{"compound": "LiZn2InTe4", "space_group": "#82", "method": "HSE06", "ΔHf [eV atom⁻¹]": -0.69}
{"compound": "CaMg5Ta2O2N6", "space_group": "#100", "method": "r2SCAN", "ΔHf [eV atom⁻¹]": -1.64}
{"compound": "CaTaS3", "space_group": "#62", "method": "r2SCAN", "ΔHf [eV atom⁻¹]": -1.58}
{"compound": "ZnFeO2", "space_group": "#43", "method": "r2SCAN+U", "ΔHf [eV atom⁻¹]": -1.52}